optB88-vdW//rev-vdW-DF2 run on SiH3N(CH3)2 on the Ni-precovered (7.8 atoms nm⁻²), Ni/Si-terminated NiSi(111) surface, 1.16 nm² surface supercell (remark: the same calculation in rev-vdW-DF2 missed its lab check on clean surfaces; an adsorbed state may be short-lived; it may split as it lands) finished: adsorption energy (negative if bound) = -2.25 eV
hybrid DFT (HSE06) run on monoclinic hafnium oxide, pair made of a zirconium substitutional on hafnium and a nitrogen substitutional on oxygen (Zr_Hf–N_O), charge 0, spin 1/2, on the O site with 3 Hf at a mean 2.08 Å, about C1 symmetry, nucleus: O with 3 Hf at 2.14 to 2.26 Å and 1 Zr at 2.25 Å, 2.97 Å from the atom with the most spin (remark: this charge is never the stable one) finished: principal ¹⁷O hyperfine value (smallest in size) = -2.34 MHz, principal ¹⁷O hyperfine value (middle in size) = -2.39 MHz, principal ¹⁷O hyperfine value (largest in size) = -9.70 MHz, core-polarization part of the isotropic ¹⁷O hyperfine coupling = 1.74 MHz
r2SCAN with semicore states run on amorphous InZnO_x (In/Zn = 5/1), In atom (bonded to 5 O at 2.07 to 2.37 Å), no defects, quench #4 (remark: such values missed their lab check, which had only other elements; a learned potential made the glass) finished: quadrupole coupling C_Q of ¹¹⁵In = -207 MHz
DFT (r2SCAN) run on Si diffusion along the Σ5 (001) twist grain boundary in bcc Mo (remark: this method missed its lab check) finished: activation energy including any defect formation (along [310]) = 2.65 eV, activation energy including any defect formation (along [-130]) = 2.65 eV, activation energy in the easiest direction minus the bulk's = -1.58 eV, activation energy in the easiest direction minus the bulk's, plus the segregation energy = -2.55 eV